We ran PBEsol on Zn incorporated on the Al sublattice (next to 8 Al, 1 Co and 4 Ti) in Ti2CoAl3 (P4mm, #99) (16.7% Zn-doped) and found that its unit-cell parameter a is 2.813 Å, its c is 10.85 Å, its average distance from the dopant site to its 13 nearest neighbors is 2.835 Å and its per-atom volume change ΔV/V0 is -0.644 %.

When ordered LiZn0.75Cd0.25P (P-43m, #215) is calculated with PET-OMAD-S+D3(BJ) (machine-learned potential), the volume is 15.3 A^3/atom.

When Zn5HgS6 (Pm, #6) is calculated with MACE-MPA-0+D3(BJ) (machine-learned potential), the K0 is 74 GPa.

We ran rSCAN on the (11-20) face of cadmium tin arsenide (CdSnAs2) (R-3m, #166) (8.0 Å slab) and found that its vacuum work function is 4.82 eV.

We ran r²SCAN+SOC on Ag incorporated on the Ir sublattice in LaIrSi3 (I4mm, #107) (1-in-5 replacement) and found that its average DOS within approximately ±0.4 eV of the Fermi level is 0.303 states/eV per atom.

When W substituting for Li in hcp Li (P63/mmc) (1 in 48) is calculated with PET-MAD-S 1.6 (machine-learned potential), the energy of substitution is 4.49 eV.

When the (100) surface of Lu2Al2GeSi (Imm2) (5.9 Å film) is calculated with PBEsol (remark: doubtful: the cell's symmetry or starting geometry may have kept it from a lower structure), the specific surface energy is 1.27 J/m2.

We ran BLYP on a (010)-oriented Ta2NbCN2 surface (Amm2, #38) (18.2 Å slab) and found that its vacuum work function is 3.83 eV.

When TiTaCN (R3m, #160) is calculated with PBE (remark: doubtful: it includes the strain energy of another functional's geometry), the ΔEf is -1.23 eV atom⁻¹.

We ran PBE on a slab model of the (100) surface of TiIrSi2 (around 8 Å in thickness, indices relative to the ordered structure's axes, outermost Ir exchanged for Pt) and found that its vacuum work function is 4.41 eV.

When TiSnO4 (P21/c, #14) is calculated with PBE (remark: doubtful: the cell and its end members may not have kept one structure), the enthalpy of mixing ΔH_mix from the Pa-3 end members SnO2 and TiO2 is 6.271 meV atom⁻¹.

When a neutral Zr monovacancy (site 2 of 2) in ordered Hf0.25Zr0.5Ti0.25N (Pmm2, #25) (supercell size: 32 atoms, reference: pure elements) is calculated with r2SCAN, the ΔEf is 2.86 eV.

When a (001)-oriented Fe3Ni2 surface (Immm, #71) (13.1 Å slab) is calculated with LDA, the average DOS within approximately ±0.2 eV of the Fermi level is 1.151 states/eV per atom, the spin polarisation in the vicinity of the Fermi level is -26.91 % and the largest single-site spin moment (m_max) is 2.444 μB.

When HfSeS (Cm, #8) is calculated with revPBE (remark: doubtful: it includes the strain energy of another functional's geometry), the ΔEf is -1.38 eV atom⁻¹.

When a (110)-oriented CsTlClI surface (P4mm, #99) (3.5 Å slab) is calculated with PBE, the IP is 4.94 eV.

We ran PBE+D3 on Ba3Zn3AsPTeO14 (P3, #143) and found that its ΔEf is -1.99 eV atom⁻¹.

We ran PBE on the (010) surface of Al4P2AsSb (Cm) (10.1 Å film) and found that its nearest-neighbor distance averaged over all atoms is 2.413 Å, its film thickness t from the outermost nuclear positions is 9.185 Å and its closest atom–atom distance is 2.329 Å.

When RuIr3O8 (C2/m) is calculated with r2SCAN, the average DOS within approximately ±0.4 eV of the Fermi level is 0.457 states/eV per atom.

When a slab model of the (111) surface of molybdenum (Mo) (roughly 13 Å in thickness, outermost Mo sites occupied by Au) is calculated with MS2, the average DOS within approximately ±0.2 eV of the Fermi level is 0.663 states/eV per atom.

We ran PW91 on a (11-20)-oriented ordered Cd0.5Hg0.5Te surface (P3m1, #156) (9.4 Å slab) and found that its conduction band minimum below the vacuum level is 3.99 eV.

We ran PET-MAD-S 1.6+D3(BJ) (machine-learned potential) on an ultrathin sheet of copper iodide (CuI) (P3m1, #156) (3 ML) and found that its cleavage energy Ecl is 0.32 J/m2.

We ran PET-OMat-S (machine-learned potential) on a neutral Si-on-Ge antisite (3-fold site) in SnSi5C4Ge2 (P3m1) (36-atom cell, from the pure elements) and found that its ΔEf is -0.29 eV.

When ordered Sc0.5In0.125Al0.25Ga0.125N (P2/m, #10) is calculated with PET-OMAD-S (machine-learned potential), the ΔEf is -1.27 eV atom⁻¹.

When ordered ZnS0.5Se0.5 (R3m, #160) is calculated with PBE0@PBE, the calculated largest gap near EF is 3.322 eV and the calculated HOMO-LUMO gap is 3.322 eV.